Calculations on tetragonal Sr2PdPtN (P4/mmm, no. 123) with r2SCAN yield a stiffness matrix element C11 of 111 GPa, a stiffness matrix element C12 of 31.8 GPa, a stiffness matrix element C13 of 37.0 GPa, a stiffness matrix element C33 of 312 GPa, a stiffness matrix element C44 of 21.8 GPa and a stiffness matrix element C66 of 29.5 GPa.
Calculations on monoclinic ordered La2Ga0.5Al0.5 (C2/m, no. 12) with r2SCAN yield a stiffness matrix element C46 of 0.7 GPa.
With r2SCAN, we obtain for monoclinic Ba6Si2O (P2_1/c, no. 14) a stiffness matrix element C46 of 0.6 GPa.
Calculations on Sc13Zr3 (Amm2) with r2SCAN yield a stiffness matrix element C11 of 120 GPa, a stiffness matrix element C12 of 31.4 GPa, a stiffness matrix element C13 of 42.8 GPa, a stiffness matrix element C22 of 112 GPa, a stiffness matrix element C23 of 32.2 GPa and a stiffness matrix element C33 of 118 GPa.